{"compound": "Mn2AlSi", "space_group": "Pmmm", "method": "r2SCAN meta-GGA", "energy of formation [eV/atom]": -0.29}
{"compound": "La3Mg2Zn", "space_group": "Cmmm", "method": "r2SCAN meta-GGA", "interband ε2 (0.5 eV)": 43, "interband ε2 (0.75 eV)": 30, "interband ε2 (1 eV)": 34, "interband ε2 (1.25 eV)": 35, "interband ε2 (1.5 eV)": 30, "interband ε2 (2 eV)": 20}